Calculated properties

crystal	symmetry	functional	remark	ΔE_f [eV atom⁻¹]	measured
PbCa2F6	P-3m1	r2SCAN+rVV10+SOC	doubtful: it includes the strain energy of another functional's geometry	-3.7	-
Co1 Pt2 Si6	Immm	PW91	-	-0.4	-
Ag1 Au1 Cu2 La4 Se8	P2	r2SCAN+D4	doubtful: it includes the strain energy of another functional's geometry	-1.5	-
rhombohedral LaAlO3	-	PBE	doubtful: it includes the strain energy of another functional's geometry	-3.3	formation enthalpy -3.7185 eV/atom (298 K)
ordered Sn0.1875Si0.1875Ge0.625	Imm2	LAK	doubtful: it includes the strain energy of another functional's geometry	0.1	-
ordered SnAs0.25P0.75	Pm-3m	PBE	-	0.0	-
C3 Hf1 N3 Nb2 Zr3	P31m	SevenNet-l3i5 (machine-learned potential)	-	-1.1	-
Ag2 Cl3 Cs2 I3	Fmm2	MACE-MPA-0+D3(BJ) (machine-learned potential)	-	-1.1	-